Simulation summary

- hydrogenated a-SiCN containing 39 atom % H (Si₃₆N₂₂C₂₈H₅₄ supercell), reaction Si-N + HCl → Si-Cl + H-N of one molecule with one Si-N bond, one representative bond, length 1.77 Å, reacting Si center with 1 N and 3 C neighbors, departing N with 3 Si at 113° and 119° relative to the bond: transition-state theory on r2SCAN+rVV10 (remark: not checked against measurements; the glass is a bond-switching model; the highest of 2 saddles; rough, as the saddle's unstable mode wasn't resolved; no tunnelling or back reaction) log10(A/s⁻¹) at 900 °C (ZPE term included in A) 10.6
- organosilicate glass (SiCOH) with two methyl groups to three Si (modelled as Si27C18O45H54), reaction Si-CH3 + CH3OH → Si-OCH3 + CH4 of one molecule with one Si-CH3 bond, at one 1.85 Å bond picked as typical, with the attacked Si bonded to 3 O and 1 C, and the leaving C to 3 H and 1 Si at angles of 111°, 111° and 111° to the bond: transition-state theory on r2SCAN+rVV10 (remark: not checked against measurements; the glass is a bond-switching model; no tunnelling or back reaction) log10(A/s⁻¹) at 900 °C (ZPE term included in A) 13.2
- borophosphosilicate glass with three B and two P to 14 Si (modelled as Si28B6P4O75), reaction P=O + H2O → P(OH)-OH of one molecule with one P=O bond, at one 1.45 Å bond picked as typical, with the attacked P bonded to O at 1.45, O at 1.57, O at 1.57 and O at 1.58 Å, and the double bond's O to P at 1.45 Å, the 2nd of 2 such: transition-state theory on r2SCAN+rVV10 (remark: not checked against measurements; the glass is a bond-switching model; no tunnelling or back reaction) log10(A/s⁻¹) at 900 °C (ZPE term included in A) 12.3
- Si₃₆F₈O₆₈ model of FSG (SiOF) containing 7 atom % F, reaction Si-F + HBr → Si-Br + HF of one molecule with one Si-F bond, one site selected as typical, initial bond length 1.57 Å, attacked Si linked to 1 F and 3 O, leaving-group F to 1 Si: transition-state theory on r2SCAN+rVV10 (remark: not checked against measurements; the glass is a bond-switching model; no tunnelling or back reaction) log10(A/s⁻¹) at 900 °C (ZPE term included in A) 11.6